{"formula": "amorphous InGaZnO4 of low density (5.53 g/cm³)", "case": "In atom (neighbours O at 2.06, 2.11, 2.17 and 2.18 Å; nearest metal Ga at 3.01 Å; 1.95 Å from the defect) at an O vacancy (charge +1; the missing O was bonded to 3 In; nearest metals In at 1.9 Å, In at 2.0 Å, In at 2.6 Å, Ga at 2.9 Å and In at 3.1 Å)", "xc": "DFT (r2SCAN)", "remark": "a learned potential made the glass; this form is never the stable one in HSE06", "net s spin on the atom (in its PAW sphere) [electrons]": 0.047, "net p spin on the atom (in its PAW sphere) [electrons]": 0.046, "net d spin on the atom (in its PAW sphere) [electrons]": 0.013}
{"formula": "α-cristobalite SiO₂(101) surface with 4.9 single silanols/nm²", "case": "etch step (*O)2SiF2 + CH3F(g) → (*O)SiF3 + *OCH3 (CH3F breaking the Si-O back bond; once the site has reacted with 1 HF), 1.63 nm² surface cell", "xc": "r2SCAN+rVV10", "remark": "charges from the smooth valence density", "total Bader charge of the atoms that came from the gas (at the transition state) [e]": -0.10, "total Bader charge of the atoms that came from the gas (with the products adsorbed) [e]": -0.23}
{"formula": "chlorinated (1̄11) surface of monoclinic HfO₂, with 2.3 terminal and 6.9 bridging Cl per nm²", "case": "etch step *HfCl3 + *O + HF(g) + HF(g) → *HfCl3-F + *O-H + HF(g) (HF splitting its H-F bond over HfCl3 and O, with a second HF as the proton's relay), 1.31 nm² surface cell", "xc": "r2SCAN+rVV10", "remark": "includes the strain of a crowded layer", "Bader charge of the reacting O atom at the transition state [e]": -1.36, "Bader charge of the reacting Hf atom at the transition state [e]": 2.68}
{"formula": "In₂O₃ (amorphous)", "case": "O atom (bonded to 4 In; 3.35 Å from the defect) at interstitial H (charge +1; as a hydroxyl; nearest metals In at 2.6 Å, In at 2.8 Å, In at 2.9 Å, In at 3.2 Å and In at 3.3 Å)", "xc": "DFT (r2SCAN)", "remark": "not checked against measurements; a learned potential made the glass; without the cell's charged background, about 0.2 eV higher per unit of positive charge; with the core hole its sign may differ", "initial-state O 1s binding-energy shift (relative to its element's mean in the defect-free film) [eV]": -0.10, "initial-state O 1s binding-energy shift (relative to the same atom without the defect) [eV]": -0.06}
{"formula": "C54 TiSi2(001) / about 5 Å of melt-quenched TiN / C54 TiSi2(001) junction", "case": "the lowest in energy of 3 small samples, listed from the bottom up, close-packed rows parallel, with a the shortest axis and c the longest", "xc": "DFT-PBEsol", "remark": "the same calculation in r2SCAN missed its lab check; a learned potential made the glass; the film has reacted with the leads", "rigid work of separation (at the weakest rigid cut) [J/m²]": 3.96, "rigid work of separation (between the lower TiSi2 and the TiN) [J/m²]": 4.08, "rigid work of separation (between the TiN and the upper TiSi2) [J/m²]": 4.21}
{"formula": "H/NiAl(110) adlayer system with atomic H on the mixed Al/Ni termination", "case": "surface cell area 0.94 nm²", "xc": "rev-vdW-DF2", "work function (8.5 per nm²) [eV]": 4.46, "mean Bader charge per adsorbate (8.5 per nm²) [e]": -0.43, "work function (10.7 per nm²) [eV]": 4.58, "mean Bader charge per adsorbate (10.7 per nm²) [e]": -0.47, "work function (12.8 per nm²) [eV]": 4.63, "mean Bader charge per adsorbate (12.8 per nm²) [e]": -0.48}
{"formula": "strontium-doped Hf₀.₅Zr₀.₅O₂ in the polar Pca2_1 phase, Sr on 3.12% of cation sites with compensating V_O on 1.56% of O sites", "case": "(001) film, 0% epitaxial strain, one Zr₁₆Hf₁₅SrO₆₃ SQS supercell", "xc": "DFT (LDA)", "remark": "not checked against measurements", "lattice constant a [Å]": 5.207, "lattice constant b [Å]": 5.003, "lattice constant c [Å]": 5.038}
{"formula": "breakdown of CH₃OH already adsorbed on ruthenium (101̄1) into CH₃* and OH*", "xc": "r2SCAN+rVV10//rev-vdW-DF2", "remark": "the same calculation in rev-vdW-DF2 missed its lab check", "activation barrier from the adsorbed reactant [eV]": 1.45, "energy of the transition state relative to the gas-phase reactant [eV]": 0.48}
{"formula": "wurtzite AlN with 45.8% Sc on the cation sublattice", "case": "fully relaxed, single Al₂₆Sc₂₂N₄₈ SQS", "xc": "DFT-PBEsol", "remark": "the same calculation in r2SCAN+rVV10 missed its lab check", "optical permittivity perpendicular to c": 5.75, "optical permittivity along c": 6.18}
{"formula": "process GaFCl₂(g) + e⁻ → GaCl₂(g) + F⁺(g) + 2e⁻", "xc": "r2SCAN-D4//ωB97X-D3(BJ)", "remark": "not checked against measurements", "thermochemical threshold energy at 0 K [eV]": 22.63}
{"formula": "aqueous Ge(SiH₃)(OH)₂-SiH₃ + F⁻ reaction (Ge–Si cleavage, SiGe cluster model)", "case": "no further explicit waters, etchant at 1 mol/L, associative path", "xc": "ωB97M-V/C-PCM//B3LYP-D4", "remark": "this method missed its lab check; with so few waters the separated reactants lie too high, so the etchant seems too reactive; ωB97M-V's barriers for Ge and SiGe are far above those from measured etch rates", "Gibbs energy barrier at 25 °C (largest rise from the reactants or any minimum reached first) [kJ/mol]": 82.0, "log10 of the Eyring rate per bond in s⁻¹ (25 °C, 1 mol/L of etchant)": -1.6}
{"formula": "single-atom Au adsorbate on the S face of unsupported Janus 2H MoSSe monolayer", "xc": "r2SCAN+rVV10", "remark": "not checked against measurements", "binding energy of the free neutral atom to the sheet (positive if bound) [eV]": 1.08}
{"formula": "anatase TiO₂", "sg": "I4₁/amd", "case": "point defect Moᵢ", "xc": "DD-RSH-CAM", "remark": "this charge state isn't settled", "distance from the Mo atom to its nearest neighbour, O (charge +6) [Å]": 1.74, "distance from the Mo atom to its nearest neighbour, O (charge +5) [Å]": 1.73, "distance from the Mo atom to its nearest neighbour, O (charge +4) [Å]": 1.88, "distance from the Mo atom to its nearest neighbour, O (charge +3) [Å]": 1.89, "distance from the Mo atom to its nearest neighbour, O (charge +2) [Å]": 2.02}
{"formula": "Si", "case": "nearest-neighbor B_Si–Zn_Si pair, total magnetization (μB): 1 for q = 0, 0 for q = -1", "xc": "hybrid DFT (HSE06)", "remark": "the spin is unsure; from an extrapolated curve; such values missed their lab check", "relaxation energy (charge 0, from the geometry of charge -1) [eV]": 0.12, "Huang Rhys factor (charge 0, from the geometry of charge -1)": 5.0}
{"formula": "β-Si₃N₄(0001) with surface densities of 6.0 nm⁻² for NH₂ and 6.0 nm⁻² for NH", "case": "band of the scissor of CH2 bonded to C and N (mixed with the antisymmetric deformation of CH3 bonded to N; 2 modes per cell) at the reacting site after the step N-H* + Hf(NEtMe)4 → N-Hf(NEtMe)3* + HNEtMe, cell area 1.5 nm²", "xc": "DFT-PBEsol", "remark": "not checked against measurements; the product may have lower forms; rough, from few k-points", "infrared intensity (per cell, summed over both in-plane directions) [km/mol]": 8.8}
{"formula": "4H-SiC", "sg": "P63mc", "case": "interstitial C, 4H polytype, charge 0, Cs symmetry, local vibrational mode: the 3rd highest of 4, mostly of atoms other than the defect's C", "xc": "DFT (r2SCAN)", "remark": "the ground state's spin is unsure", "share of the mode's kinetic energy (on a C 1.36 Å from the defect's C)": 0.76, "share of the mode's kinetic energy (on a nearby Si, the higher in share of 2 such)": 0.10, "share of the mode's kinetic energy (on a nearby Si, the lower in share of 2 such)": 0.10}